Computed values

1. amorphous phase of InGaZnO<sub>4</sub> (270 K/ps quench), O atom (bonded to 1 In, 1 Ga and 1 Zn at 1.84 to 2.09 Å), melt-quench model no. 1, without defects: r2SCAN (remark: such values missed their lab check; a learned potential made the glass) ¹⁷O NMR quadrupolar coupling parameter C_Q -5.71 MHz, η<sub>Q</sub> 0.80